First-principles data

DFT-LDA run on rhombohedral SrNiF6 (space group R-3m, No. 166) finished: calculated VBM–CBM gap = 1.27 eV